Simulation summary

We ran r2SCAN+rVV10 on orthorhombic Hf2TiMoN2 (Amm2) and found that its N(E) within ~0.2 eV of EF is 0.483 states/eV per atom.
We ran LAK on rhombohedral In3GaNAs3 (R3m) (at 8 GPa) and found that its N(E) within ~0.2 eV of EF is 0.103 states/eV per atom.
We ran r2SCAN on tetragonal Y2Zn2In (P4/mbm) (remark: doubtful) and found that its N(E) within ~0.2 eV of EF is 0.739 states/eV per atom.
We ran PBEsol+SOC on tetragonal Fe3CoMnNi (P4mm) (+1.6% biaxial strain in the (001) plane) and found that its N(E) within ~0.2 eV of EF is 1.345 states/eV per atom, its maximum local spin moment is 2.715 μ_B and its largest absolute orbital contribution to an atom's magnetic moment is 0.066 μ_B.
We ran r2SCAN+SOC on tetragonal Sc4ZrAg (P4/mmm) (+1.6% biaxial strain in the (001) plane) and found that its N(E) within ~0.2 eV of EF is 1.381 states/eV per atom.
When B20 manganese monosilicide (P2_13) (-1% biaxial strain in the (110) plane) is calculated with r2SCAN, the N(E) within ~0.2 eV of EF is 0.449 states/eV per atom, the electron spin polarization in an energy window around EF is 6.72 % and the maximum local spin moment is 2.153 μ_B. As measured, unstrained MnSi (B20, P213) has an ordered moment of 0.4 μB (for Mn, approximate, low-temperature helical phase).
We ran LDA on tetragonal Nb2VSi2 (P4/mbm) and found that its N(E) within ~0.2 eV of EF is 0.767 states/eV per atom.
When orthorhombic Sc2MnCuPb4 (Amm2) is calculated with PBEsol, the N(E) within ~0.2 eV of EF is 0.711 states/eV per atom, the electron spin polarization in an energy window around EF is -19.65 % and the maximum local spin moment is 3.203 μ_B.
We ran r2SCAN on tetragonal CuIn5 (P4/mmm) (-4.5% biaxial strain in the (100) plane, other dimensions held) and found that its N(E) within ~0.2 eV of EF is 0.417 states/eV per atom, its ΔE vs. the undeformed cell is 34.00 meV per atom and its average in-plane stress (σxx + σyy)/2 (tensile > 0) is -6.154 GPa.
When orthorhombic Hf2ZrCo (Cmc2_1) (-1.6% uniaxial strain along [100]) is calculated with HISS, the N(E) within ~0.2 eV of EF is 0.692 states/eV per atom, the ΔE vs. the undeformed cell is 3.734 meV per atom and the σ_uniaxial (tensile > 0) is -3.890 GPa.
We ran r2SCAN on orthorhombic Hf2Co3NiSi4 (C222) and found that its N(E) within ~0.2 eV of EF is 0.568 states/eV per atom, its Hill-averaged shear modulus GH is 108.1 GPa, its E_VRH is 275.1 GPa, its Poisson's ratio (Hill) is 0.273, its longitudinal sound velocity vl (polycrystalline) is 6.232 km s⁻¹ and its polycrystalline shear wave velocity is 3.482 km s⁻¹.
We ran WC on cubic MgZrPdAg (F-43m) and found that its N(E) within ~0.2 eV of EF is 0.775 states/eV per atom and its ⟨vF⟩ is 4.016 10⁵ m/s.
When trigonal YSc2S3 (P-3m1) (-3% uniaxial strain along [11-20]) is calculated with mTASK, the N(E) within ~0.2 eV of EF is 0.421 states/eV per atom.
We ran r2SCAN on orthorhombic Ag3BiO6 (Cmmm) and found that its N(E) within ~0.2 eV of EF is 0.780 states/eV per atom.
When hexagonal ZrCu2Sb (P6_3/mmc) is calculated with HSE06, the N(E) within ~0.2 eV of EF is 0.464 states/eV per atom.
We ran r2SCAN on monoclinic HfZr2NiSi4 (Pm) (-0.75% biaxial strain in the (010) plane) and found that its N(E) within ~0.2 eV of EF is 0.493 states/eV per atom, its ΔE vs. the undeformed cell is 1.038 meV per atom and its average in-plane stress (σxx + σyy)/2 (tensile > 0) is -1.355 GPa.
We ran LDA on BaIn4Sb2 (C2/m) and found that its N(E) within ~0.2 eV of EF is 0.306 states/eV per atom.
When rhombohedral AgCO3 (R-3c) is calculated with v2-sregTM, the N(E) within ~0.2 eV of EF is 0.512 states/eV per atom.
We ran HSE06 on Sc4AgNi2Cd (R-3m) (on the lattice of Sc4AgNi2Zn) and found that its N(E) within ~0.2 eV of EF is 0.547 states/eV per atom.
When rhombohedral TiNb2Pt4Al (R-3m) is calculated with r2SCAN, the N(E) within ~0.2 eV of EF is 0.733 states/eV per atom.
When LiMgLa2Ir2Si4 (C222) is calculated with r2SCAN, the N(E) within ~0.2 eV of EF is 0.561 states/eV per atom.
When monoclinic Sr4CuAg3Zn2 (Cm) (+1% biaxial strain in the (001) plane) is calculated with r2SCAN, the N(E) within ~0.2 eV of EF is 0.478 states/eV per atom, the ΔE vs. the undeformed cell is 1.286 meV per atom and the average in-plane stress (σxx + σyy)/2 (tensile > 0) is 0.711 GPa.
When orthorhombic SrAg2Pd (Cmcm) is calculated with r2SCAN, the N(E) within ~0.2 eV of EF is 0.308 states/eV per atom.
We ran PBEsol on orthorhombic Cu2In3Bi (Fmm2) and found that its N(E) within ~0.2 eV of EF is 0.394 states/eV per atom.